{"compound": "NbTaO5", "space_group": "P1", "method": "PBEsol", "calculated widest gap near the Fermi level [eV]": 2.739, "calculated gap between filled and empty levels [eV]": 2.739}
{"compound": "Al7P2As5", "space_group": "R3m", "system": "S substituting for As (S(As)) (site 4 of 5), 1 in every 15 substituted", "method": "PBE+D3(BJ)", "remark": "doubtful", "calculated widest gap near the Fermi level [eV]": 1.226}